Calculated properties

[DFT (r2SCAN)] Sr2PtGa10 (space group I4/mmm): Sr 4d PDOS at EF (states/eV/Sr atom) = 0.24, Pt 5d PDOS at EF (states/eV/Pt atom) = 0.11, Ga 4s PDOS at EF (states/eV/Ga atom) = 0.047, Ga 4p PDOS at EF (states/eV/Ga atom) = 0.24
[r2SCAN+rVV10] C9H16B9NO (space group P-1): absolute value of eQV_zz/h at the nitrogen nucleus = 1.94 MHz, highest N NQR frequency = 1.89 MHz